At the DFT-r2SCAN level, Cu3Al [P63/mmc] shows a cell parameter a of 5.155 Å and a lattice constant c of 4.190 Å. At the DFT-PBEsol level, Fe2Co3Pt2 [C2/m] shows a cell parameter a of 8.139 Å, a unit cell dimension b of 3.653 Å, a lattice constant c of 5.797 Å, a ρ_calc of 13.23 g/cm3, an average distance from each atom to its closest neighbor of 2.507 Å and an angle between the a and c axes of the conventional cell of 98.83 deg. At the DFT-r2SCAN level, V substituting for W in W3Ag [Pm-3m] (1 in 24) shows a cell parameter a of 3.984 Å, an average distance from the dopant site to its 12 nearest neighbors of 2.807 Å and a per-atom volume change ΔV/V0 of -0.381 %. According to DFT-PBEsol, In3GaTe3S [P1] has a cell parameter a of 4.229 Å, a unit cell dimension b of 7.242 Å, a lattice constant c of 7.251 Å, a ρ_calc of 6.584 g/cm3, an average distance from each atom to its closest neighbor of 2.849 Å and an average distance from S to its 6 nearest neighbors of 2.809 Å. At the DFT-r2SCAN level, manganese on the iron site (MnFe) in Ba-Fe-Al compound BaFe2Al9 [P6/mmm] (site fraction 1/4) shows a cell parameter a of 8.005 Å, a lattice constant c of 3.951 Å, an average distance from the dopant site to its 9 nearest neighbors of 2.509 Å and a per-atom volume change ΔV/V0 of 1.676 %. At the DFT-r2SCAN level, gold antimonide (Au8Sb) [I4/mmm] shows a cell parameter a of 8.956 Å, a lattice constant c of 4.119 Å, a ρ_calc of 17.06 g/cm3, an average distance from each atom to its closest neighbor of 2.908 Å and a shortest interatomic distance of 2.882 Å. At the DFT-PBEsol level, the Ti-Ir-Co compound Ti3IrCo2 [P-3m1] shows a cell parameter a of 4.241 Å, a lattice constant c of 10.38 Å, a ρ_calc of 9.317 g/cm3, an average distance from each atom to its closest neighbor of 2.549 Å and a shortest interatomic distance of 2.508 Å. At the DFT-r2SCAN level, the Hf-Zr-Co-Ni compound HfZrCoNi [Amm2] shows a cell parameter a of 4.059 Å, a unit cell dimension b of 3.216 Å, a lattice constant c of 9.805 Å, a ρ_calc of 10.05 g/cm3, an average distance from each atom to its closest neighbor of 2.635 Å and a shortest interatomic distance of 2.626 Å.